[HSE06] corundum (aluminum(III) oxide), N–Cl defect pair (N_O–Cl_O), charge +1, spin 1/2, about C1 symmetry, nucleus: Cl with 4 Al at 2.15 to 2.32 Å, part of the defect, 2.61 Å from the atom with the most spin (remark: the isotropic part lacks core polarization; in a test radical the isotropic part was over 25% off the all-electron value): principal ³⁵Cl hyperfine value (smallest in size) = 24.7 MHz, principal ³⁵Cl hyperfine value (middle in size) = 24.9 MHz, principal ³⁵Cl hyperfine value (largest in size) = 56.0 MHz
[r2SCAN ΔSCF] gallium monoarsenide, vacancy–Ga defect pair (v_As–Ga_As), charge -1, atom: Ga with 3 As at 2.39 to 2.40 Å, 2.9 Å from the defect (remark: such values missed their lab check, which had only other elements; one k-point can split like atoms by about 0.3 eV; less sure, as charge may have moved towards the hole): core-level Ga 2p binding-energy shift (relative to the perfect crystal) = 0.32 eV, final-state (screening) part of the Ga 2p shift (relative to the perfect crystal) = -0.10 eV
[r2SCAN+rVV10] Mo(110) with a (2×1) half-layer of O in threefold hollows, band of the bend of NH bonded to two Mo and N (the higher in wavenumber of 2 such; one mode per cell) at the reacting site after the step N2H4 → NHNH2* + H* (N2H4 dissociates at a bond to H), cell area 1.1 nm² (remark: not checked against measurements; the product may have lower forms): infrared intensity (per cell, field normal to the surface) = 0.0 km/mol
[PBEsol on r2SCAN geometries] platinum [Fm-3m], substitutional As solute on the Pt site at a coherent (111) twin boundary (remark: not checked against measurements): segregation energy (on the site nearest the fault plane, negative if bound) = -0.048 eV
[rev-vdW-DF2] the reaction CH2CHN(CH2)CH2* → CH2CHNCH2* + CH2* on Al-terminated Ni2Al3(10-11): N-C distance in the transition state (breaking bond) = 2.25 Å, magnitude of the transition state's imaginary frequency (rigid slab) = 387 cm-1, net Bader charge on the adsorbate in the transition state = -2.00 e, zero-point correction to the forward barrier = -0.15 eV
[HSE06] h-boron nitride, O–O defect pair (O_N–O_N), at the measured lattice, charge -1, spin 1/2, about C1 symmetry, nucleus: B with 3 N at 1.44 to 1.45 Å, 2.3 Å from the atom with the most spin: quadrupole coupling eQVzz/h of ¹¹B = 3.69 MHz, field-gradient asymmetry η = 0.09, net spin on the atom (in its Voronoi cell) = 0.024 electrons, net s spin on the atom (in its PAW sphere) = 0.002 electrons, net p spin on the atom (in its PAW sphere) = 0.013 electrons
[r2SCAN+rVV10] hydroxylated monoclinic HfO2(-111) slab carrying 2.3 bridging and 2.3 terminal OH groups per square nanometer, band of the bend of OH bonded to Al and Hf (the higher in wavenumber of 2 such; one mode per cell) at the reacting site after the step O-H* + AlMe3 → O-AlMe2* + CH4, cell area 1.3 nm² (remark: such values missed their lab check in r2SCAN+rVV10; the product may have lower forms): harmonic wavenumber = 967 cm-1, harmonic wavenumber with D in place of H = 736 cm-1
[r2SCAN+rVV10] clean Si0.5Ge0.5(001)-2×1, band of the rock of CH3 bonded to Si (mixed with the wag of SiH2 bonded to C and Si; 2 modes per cell) at the reacting site after the step SiH3CH3(g) → SiH2CH3* + H* (at the two atoms of one dimer (bare Si and bare Si)), 2.5 nm² cell (remark: not checked against measurements; the product may have lower forms): infrared intensity (per cell, field normal to the surface) = 100 km/mol